DFT results

compound	case	functional	remark	ΔI_IR gained per cell (equal-height single line) [km/mol]
clean silicon (100) surface with p(2×2) dimer buckling	gain peak (mostly the umbrella of CH3 bonded to N) in the infrared difference spectrum (after less before, reacting groups only, field normal to the surface, 20 cm-1 line width) of the step SiMe3(NMe2) → SiMe3* + NMe2*, 1.2 nm² cell	r²SCAN+rVV10	not checked against measurements; this method's intensities are noisy on Si and Ge, and weak ones by twofold or more; the product may have lower forms	5.7